Simulation summary

crystal  case  theory  remark  result
α-cristobalite SiO2(101) with 4.9 single silanols per nm²  -  HSE06//r2SCAN+rVV10  a thin slab's edges, which may be those of its other face  valence band maximum relative to the vacuum level -9.17 eV; conduction band minimum relative to the vacuum level -1.40 eV
interface between SiO2 and Si(111)  Si dangling bond (backed by three Si, a centre of the Pb family) near the interface, located in Si, interface 2 at a distance of 0.8 Å  TASK  one site in one model; the same calculation in HSE06 failed its lab check  transition level above valence band of Si (0/-1) 0.65 eV